With DFT-PBEsol, we obtain for BiCa2O6Sc (R3) (shear strain of +3.38% between the [0001] and [11-20] directions) a lowest q = 0 optical phonon frequency ν_opt (minus sign if imaginary) of 168.9 1/cm, an orientationally averaged electronic relative permittivity εr,∞ of 4.946 and a mean long-wavelength refractive index of 2.224.

With DFT-PBEsol, we obtain for Cu3Au-type CrPt3 (+0.75% (110) biaxial strain) a lowest q = 0 optical phonon frequency ν_opt (minus sign if imaginary) of 120.1 1/cm.

With DFT (LDA), we obtain for HfTiN2S (I4mm) (+0.5% biaxial strain in the (001) plane) a lowest q = 0 optical phonon frequency ν_opt (minus sign if imaginary) of 65.21 1/cm.

Calculations on InMg2Y3 (P-3m1) with DFT-HSE06 yield a lowest q = 0 optical phonon frequency ν_opt (minus sign if imaginary) of 78.40 1/cm.